{"compound": "Al60Ti40 (amorphous)", "system": "spin-restricted, neighbours counted up to 0.45 Å beyond the summed covalent radii", "method": "r2SCAN meta-GGA", "remark": "a learned potential made the glass", "mean Al-Al distance [Å]": 2.70, "mean Al-Ti distance [Å]": 2.84, "mean Ti-Ti distance [Å]": 3.11}
{"compound": "Ti35Al15N50 (amorphous)", "system": "spin-restricted, neighbours counted up to 0.45 Å beyond the summed covalent radii", "method": "r2SCAN meta-GGA", "remark": "a learned potential made the glass", "mean Al-Al distance [Å]": 2.73, "mean Al-N distance [Å]": 1.91, "mean Al-Ti distance [Å]": 2.96, "mean N-Ti distance [Å]": 2.10, "mean Ti-Ti distance [Å]": 3.05}